Cd₂Pb₂S₃Te (#160) / GGA-PBEsol / calculated bandgap energy 0.71 eV
Ca3ZnSn2 (P4/mmm) / HSE / calculated bandgap energy 0.00 eV
VZr₂S₃Se₃ (#156) / GGA-PBEsol / calculated bandgap energy 0.00 eV
magnesium lanthanum nickel phosphide (MgLaNi₂P₂) (#164), (112̄0) plane strained biaxially by -1.5%, remaining dimensions unchanged / PBEsol+DMFT / calculated bandgap energy 0.00 eV
NbAg5 (P4/mmm) / PBEsol+DMFT / calculated bandgap energy 0.00 eV
VH₄O₂BrCl (#8) / HSE (remark: not the ground state) / calculated bandgap energy 3.68 eV
MgNbVO₂F₈ (#8), +3.6% uniaxial deformation along [100], cell otherwise fixed / r2SCAN+D3(BJ) / calculated bandgap energy 3.16 eV
Sr₆Al₄As₅P₃ (#1) / HSE / calculated bandgap energy 1.89 eV